Computed values

## Zn2SnO4 (space group P4122), Ga on Zn's site, on the 4a site with 6 O neighbours at a mean 2.13 Å
HSE06 results
remark: a further charge may be stable; this method missed its lab check
maximum stable charge state, q_max: 1 e
lowest thermodynamically stable charge state: 0.00 e

## baddeleyite (zirconium(IV) oxide), nearest-neighbor V_O–Si_Zr pair, lowest-energy structure taken separately for each charge
r²SCAN results
remark: not checked against measurements
ε(0/-) − Ev: 3.69 eV
pressure coefficient of ε(0/-1) − EV: 7 meV/GPa
d[EC − ε(0/-1)]/dP: -7 meV/GPa

## wolfram (space group Im-3m, #229), randomly distributed H interstitials, concentration of 6.0 per 100 host sites
r²SCAN on PBEsol geometries results
approximate relative contribution of tungsten to the PDOS at EF: 100 %
approximate relative contribution of hydrogen to the PDOS at EF: 0.0 %

## HfO2 in the centrosymmetric orthorhombic Pbcn structure with gadolinium and scandium substituting for 6.25% and 6.25% of the cations, respectively, and charge-balancing vacancies at 3.12% of the oxygen positions, zero stress, one Hf28Gd2Sc2O62 special quasirandom structure (SQS)
r²SCAN+rVV10 results
V/N_cation: 36.40 Å3

## (001) surface of CuCl2, reaction Cu* + NH3(g) → Cu(NH3)* at a top Cu atom (originally bonded to 4 Cl), periodic surface cell, 1.67 nm² in area
RPBE//r²SCAN+rVV10 results
remark: not checked against measurements; a lower magnetic state may exist; its electronic state is in doubt
ligand uptake energy (negative = exothermic): 0.13 eV

## amorphous InGaZnO4 of low density (5.24 g/cm³), O atom (bonded to 2 Ga and 1 Zn at 1.83 to 1.94 Å), defect-free, quenched sample 6
LAK on r²SCAN geometries results
remark: such values missed their lab check; a learned potential made the glass
¹⁷O quadrupolar coupling constant C_Q: 4.91 MHz

## diamond cubic Si (space group Fd-3m), Sn on Si's site next to interstitial H, net spin 1 μB at charge 0 and 0 μB at charge -1
DD-r²SCAN results
remark: one charge is never the lowest (negative U); such values missed their lab check
Franck–Condon relaxation energy in charge state 0 after a vertical transition from charge state -1: 0.10 eV
electron–phonon coupling strength (Huang–Rhys factor) in charge state 0, from the geometry of charge state -1: 5.4
ħω_eff, charge state q = 0, along the 0/-1 configuration coordinate: 18 meV
Franck–Condon relaxation energy in charge state -1 after a vertical transition from charge state 0: 0.11 eV
electron–phonon coupling strength (Huang–Rhys factor) in charge state -1, from the geometry of charge state 0: 5.6
ħω_eff, charge state q = -1, along the 0/-1 configuration coordinate: 19 meV

## Au(111) (clean surface), ordered monolayer of the carboxylic acid C5H10O2 (R-COOH → RCOO* + ½ H2, R = butyl), packing density 3.92 molecules/nm², 2 per supercell
r²SCAN+rVV10 on rev-vdW-DF2 geometries results
remark: this kind of calculation missed its lab check; such changes were mostly too negative; without the herringbone reconstruction
WF shift vs. uncoated substrate: -0.58 eV

## gas-phase dissociative attachment (e + YH2(OH) → OH + YH2⁻)
B2GP-PLYP-D3(BJ)//ωB97X-D3(BJ) results
remark: not checked against measurements
thermochemical threshold Eth(0 K): 4.81 eV

## cubic diindium trioxide, Mo_In, lowest-energy structure taken separately for each charge
HSE06 results
remark: the supercell may bias an open shell's anisotropy; not checked against measurements
minimum dE_f/dε over defect orientations for biaxial tensile strain in the (001) plane, q = +1, EF at the VBM: 45 meV/%
largest (most positive) strain derivative of the formation energy among defect orientations, (001) biaxial tension, charge state +1, Fermi level at the valence band maximum: 48 meV/%
minimum ∂E_form/∂ε over orientations, uniaxial tension along [110] with lateral relaxation, charge state +1, Fermi level at Ev: 5 meV/%
max ∂E_form/∂ε for [110] uniaxial stress, tension positive, maximum taken over orientations, charge state q = +1, εF = VBM: 24 meV/%

## w-aluminium nitride, Fe_i, 1 × 10^20 defects per cm^3, each with charge +1 and 3 unpaired electrons, no scattering by free carriers, mean over crystal directions
r²SCAN + T-matrix and Boltzmann transport results
remark: this method missed its lab check on dopants that give free carriers; the defect's scattering is probably a little low; leaves out scattering by the defect's spin or reorientation
lattice thermal conductivity κL at 300 K with the defect modeled as a massless force-constant perturbation: 199 W/mK

## monoclinic HfO2 (space group P21/c), Os on Hf's site, net spin 1 μB at charge -1 and 0 μB at charge -2
r²SCAN results
remark: the carrier changes its orbital on the way; such barriers missed their lab check, and real ones can be far lower
classical e⁻ capture barrier (CCD curve crossing, q_initial = -1): 0.01 eV
ΔEb for e⁻ capture (Marcus), initial charge state -1: 0.01 eV